Calculated properties

According to PBEsol on r2SCAN+rVV10 geometries, a free-standing (001) film of 6 cation layers cut from monoclinic (P21/c) Hf0.5Zr0.5O2 (Hf and Zr in alternate planes, 2×1 cell, bare, doped with 2 Lu for Hf and 1 O vacancy per 53 Å² cell, dopants in the outermost cation layer at the face with the lower vacuum level before doping) (remark: the same calculation in r2SCAN+rVV10 missed its lab check) has a Lu segregation energy relative to the film centre, negative when favourable of -0.604 eV per Lu.